Simulation summary

r²SCAN + spin-orbit coupling gives La3RhO6 (space group R-3) (remark: The undoped crystal's own electrons and holes change the coefficient by 10 μV/K or more up to 10¹⁸ per cm³ at 900 K, and the second set's often at heavier doping and lower temperature too. Those values hang on the gap, and on giving electrons and holes the same relaxation time. r2SCAN usually makes a gap too narrow. HSE06 gives these bands a gap of 3.23 eV; The holes are so heavy that they may hop rather than move in bands, which the calculation assumes) a ni at 900 K of 9.8e+16 per cm³. HSE06 + spin-orbit coupling predicts that orthorhombic tungsten ditelluride has a ni at room temperature of 3.2e+19 per cm³, a ni at 600 K of 7.1e+19 per cm³ and a ni at 900 K of 1.3e+20 per cm³. r²SCAN + spin-orbit coupling predicts that Ag2CdSnTe4 (space group I-42m) (remark: The undoped crystal's own electrons and holes change the coefficient by 10 μV/K or more up to 10¹⁹ per cm³ at 300 K, up to 10¹⁹ at 600 K and up to 10²⁰ at 900 K, and the second set's often at heavier doping and lower temperature too. Those values, of which some even have their sign reversed, hang on the gap, and on giving electrons and holes the same relaxation time. r2SCAN usually makes a gap too narrow. HSE06 gives these bands a gap of 0.38 eV) has a ni at room temperature of 5e+17 per cm³, a ni at 600 K of 4.3e+18 per cm³ and a ni at 900 K of 1.6e+19 per cm³. HSE06 + spin-orbit coupling predicts that In2AlSb3 (space group I-4m2) has a ni at 600 K of 4.4e+15 per cm³ and a ni at 900 K of 1.1e+17 per cm³.